Calculated properties

r2SCAN gives RbCrCl3 (Pm-3m) an E_form of -1.8 eV/atom. r2SCAN gives Ba2Ir3Cd (R-3m) a net spin moment of 0.0 Bohr magnetons per atom.